First-principles data

La2Ru3Ge5 (space group Ibam) was studied in r2SCAN, where its magnetization M equals 0.00 Bohr magnetons per atom.
Within HSE06, orthorhombic InZn2SbN4 (space group Pmn21) is found to have a calculated energy gap of 1.38 eV.
The (210) surface of LiRhAl2 (space group Fm-3m) was studied in r2SCAN+rVV10, where its WF equals 3.59 eV.
Within r2SCAN+rVV10, the (20-1) surface plane of monoclinic ScHf2Ge4VSe12 (space group C2) is found to have a specific surface energy of 0.49 J m-2.
monoclinic Zr3Hf3O10Se2 (space group Pc) was studied in r2SCAN+rVV10, where its V/N equals 12.4 Å³ per atom.
Within r2SCAN+rVV10, trigonal La12Ba (space group P-3) is found to have a heat of formation of -0.01 eV/atom.
Within r2SCAN, the (211) surface plane of cubic WTaK2O6 (space group Fm-3m) is found to have a WF of 3.26 eV.
The (10-1) surface of Zr4Ni2In5 (space group P2/m) (no spin) was studied in r2SCAN, where its specific surface energy equals 1.15 J m-2.
monoclinic Pd2SiSb (space group P21/m) was studied in r2SCAN, where its magnetization M equals 0.00 Bohr magnetons per atom.
The (0001) surface plane of rhombohedral W2V2O11 (space group R-3m) was studied in band alignment in G0W0 (on r2SCAN's bands), where its G0W0 ionization potential equals 9.76 eV and its G0W0 electron affinity of the most stable surface equals 7.03 eV.
calcium ferrite-type CaAl2O4 was studied in G0W0 from r2SCAN, where its calculated electronic energy gap Eg in the G0W0 approximation equals 8.38 eV.
Within r2SCAN, cubic Pd16Ti6Si7 (space group Fm-3m) is found to have a heat of formation of -0.68 eV/atom.
double perovskite ZrMgLa2O6 was studied in r2SCAN, where its theoretical density equals 6.14 g/cc, its energy relative to the most stable decomposition products equals 5 meV per atom and its cohesive energy of the solid equals 6.83 eV/atom.
Within r2SCAN+rVV10, orthorhombic Cd5HgLi12S12 (space group Cmm2) is found to have a modulus of rigidity (G) of 23 GPa and a modulus of elasticity of 60 GPa.
Within HSE06, monoclinic SnZrN2 (space group P2/m) is found to have a magnetization M of 0.00 Bohr magnetons per atom.
The (01-12) surface plane of trigonal CdMgCaP2 (space group P3m1) was studied in r2SCAN, where its specific surface energy equals 0.82 J m-2.
Within r2SCAN, monoclinic W7Cs16O29 (space group Pm) is found to have a theoretical density of 4.98 g/cc, an energy relative to the most stable decomposition products of 27 meV per atom and a cohesive energy of the solid of 5.16 eV/atom.
monoclinic molybdenum tetrafluoride oxide (space group P21/c) was studied in r2SCAN+rVV10, where its modulus of rigidity (G) equals 10 GPa and its modulus of elasticity equals 24 GPa.
tetragonal GaNaGeSe4 (space group I-4) was studied in r2SCAN+rVV10, where its V/N equals 27.1 Å³ per atom.
The (010) surface plane of orthorhombic InOHS (space group Cmc21) was studied in r2SCAN+rVV10, where its IE (semilocal DFT) equals 5.07 eV and its χ (semilocal DFT) equals 3.78 eV.
Within revTPSS, Ti2BN (space group Pmmm) is found to have a magnetization M of 0.00 Bohr magnetons per atom.
tetragonal barium gadolinium tantalum oxide (space group I4/m) was studied in r2SCAN, where its heat of formation equals -3.43 eV/atom.
rhombohedral CuSbS3 (space group R-3) was studied in r2SCAN+rVV10, where its modulus of rigidity (G) equals 23 GPa and its modulus of elasticity equals 58 GPa.
rhombohedral Zr6Y2SrN9 (space group R-3m) was studied in r2SCAN, where its heat of formation equals -1.86 eV/atom.